First-principles data

At the harmonic transition-state theory on RPBE//rev-vdW-DF2 level, the reaction Ir(cyclo[CCH2CH2CHCHCH2CH2CH])(MeCp)* → Ir(MeCp)* + cyclo[CCH2CH2CHCHCH2CH2CH]* on Ir(211) shows a log10(k_1/s⁻¹), forward step, T = 200 °C of 12.4, a log10(k_1/s⁻¹), forward step, T = 300 °C of 12.5, a log10(k_1/s⁻¹), forward step, T = 400 °C of 12.5 and a log10 of the reverse reaction rate per site in s⁻¹ at unit coverages and 300 °C of 3.6. At the RPBE level, W [Im-3m] (sheared along [1-10] on (110), cell otherwise free to relax) (remark: not checked against measurements) shows an engineering shear strain γ at the ideal shear strength of 15.8 %. According to r²SCAN + T-matrix and Boltzmann transport, Fe incorporated on the Zn sublattice in ZnInGaO4 [R3m] (orientationally averaged, ordered configuration, 1×10²⁰ cm⁻³ defects in the +2 charge state with 4 unpaired electrons each, without scattering by free carriers) (remark: this method missed its lab check on dopants that give free carriers; leaves out scattering by the defect's spin or reorientation; the real, disordered material conducts heat much less well) has a lattice thermal conductivity at 300 K with defect scattering from the mass difference only of 24.7 W/(m K). According to transition-state theory on rev-vdW-DF2//r²SCAN+rVV10, the reaction C6H13S* + H2 → HexSH + H* at a full inhibitor layer of hexanethiol (bound by HexSH → C6H13S* + ½ H2; 6.1 per nm²) on bare Cu(111) (1.48 nm² cell, gas at 10 Pa) (remark: r2SCAN+rVV10 missed its lab check on layers' densities and losses; a higher saddle may lie on the way) has a base-10 logarithm of the per-site net rate in s⁻¹ at 150 °C, assuming no competing reactions of -10.9, a base-10 logarithm of the per-site net rate in s⁻¹ at 250 °C, assuming no competing reactions of -8.2, a base-10 logarithm of the per-site net rate in s⁻¹ at 350 °C, assuming no competing reactions of -6.4 and a base-10 logarithm of the per-site net rate in s⁻¹ at 450 °C, assuming no competing reactions of -5.1.